r2SCAN + T-matrix gives Ge on a lattice site (Ge_C) in C (carbon) (Fd-3m) (uncharged) (remark: not checked against measurements) a lowest resonant phonon-scattering frequency (sharp or broad, from the scattering phase shifts) of 8.9 THz.
HSE06 (partly with r2SCAN force constants) + T-matrix gives nitrogen vacancies in wurtzite aluminum nitride (P63mc) (in the q = +3 charge state) (remark: not checked against measurements; the defect's scattering is probably a little low; a charged defect's resonance can depend on the cell's size; a lower structure may have been missed; this charge state may not be the stable one) a lowest resonant phonon-scattering frequency (sharp or broad, from the scattering phase shifts) of 6.3 THz.
PBEsol (partly with r2SCAN force constants) + T-matrix gives Ga-site C (C_Ga) in α-gallium oxide (R-3c) (q = +1, C displaced from the lattice site after relaxation) (remark: not checked against measurements; the defect's scattering is probably a little low; a charged defect's resonance can depend on the cell's size) a lowest resonant phonon-scattering frequency (sharp or broad, from the scattering phase shifts) of 4.0 THz.
PBEsol (partly with r2SCAN force constants) + T-matrix gives Si-site La (La_Si) in 3C-silicon carbide (F-43m) (in the q = -1 charge state) (remark: not checked against measurements; the defect's scattering is probably a little low; a charged defect's resonance can depend on the cell's size; from a small supercell, whose images affect the defect strongly) a lowest resonant phonon-scattering frequency (sharp or broad, from the scattering phase shifts) of 3.0 THz.